Calculations on the In recoil in GaInAs2 (ZB with CuAu ordering, 4 As nearest neighbours, 144-atom cell, 0 K, PKA direction [1 0.68 -0.52], 62° off the nearest-neighbour bond, straight-line miss distance 1.3 Å at the As atom 4.7 Å ahead, single run at 10.9 eV) with r²SCAN molecular dynamics yield a potential energy over the perfect crystal's (at 75.52 fs) of 5.89 eV, a potential energy over the perfect crystal's (at 116.37 fs) of 6.57 eV, a potential energy over the perfect crystal's (at 168.87 fs) of 7.72 eV, a potential energy over the perfect crystal's (at 251.37 fs) of 8.19 eV, a potential energy over the perfect crystal's (at 371.37 fs) of 6.98 eV and a potential energy over the perfect crystal's (at 558.87 fs) of 6.74 eV.